DFT results

Q: What does rev-vdW-DF2//r²SCAN+rVV10 give for the reaction Ti* + 2 In(CH3)3(g) → [2 In in Ti's place, with 2 CH3 adsorbed]* + Ti(CH3)4(g) at a top Ti atom (originally bonded to 5 O) on pristine rutile TiO2(110) (A = 1.15 nm² per surface cell) (remark: not checked against measurements; a state may be metastable; sensitive to the slab's thickness; the new atom lies far from the old one's site)?
A: The reaction energy of the conversion is 1.85 eV.